| crystal | space group | case | theory | remark | result |
|---|---|---|---|---|---|
| rhombohedral BiI3 | - | La_Bi | r2SCAN+rVV10 with HSE06 band edges | further charges may be stable | photoluminescence linewidth at room temperature for recombination of a valence-band hole with the defect in charge state -2 0.37 eV |
| ordered Ga0.75Al0.25N | No. 6 | Al_Ga, 1b lattice site, (x, y, z) = (0.0, 0.5, 0.5), growth limit where this defect forms most easily | r2SCAN with HSE06 band edges | - | energy of defect formation with the Fermi level at the gap centre -0.09 eV |
| BPS4 | I222 | Be on B's site, in the growth that favours it most | r2SCAN+rVV10 with HSE06 band edges | further charges may be stable | energy of defect formation with the Fermi level at the gap centre 0.31 eV |
| barium magnesium iron hydride (BaMg2FeH8) | No. 164 | (10-10)-oriented surface, outermost layer MgH2, subsurface 2 H, from the bulk band edges | HSE06 | - | conduction band minimum below the vacuum level 1.78 eV |
| wurtzite AlN | P63mc | O on N's site next to interstitial N | r²SCAN | O_N–N_i(+3) is lower with its parts further apart; the host may rearrange around O_N–N_i(+3) | E_bind (O_N^• + N_i^•• ⇌ (O_N–N_i)^•••, > 0 is attractive) -1.77 eV |
| SrCuScS3 | Cmcm | interstitial H | HSE06 | - | transition level ε(-/+) measured from the VBM 1.52 eV; transition level ε(-/+) measured down from the CBM 0.37 eV |
| Y2PdCuAl4 intermetallic | No. 38 | (100)-oriented surface, outermost layer YCu, subsurface Al | r²SCAN | - | vacuum work function 2.77 eV |
| PbSbS2Cl | P21/m | - | r2SCAN+rVV10 | - | V/N 27.0 A^3/atom |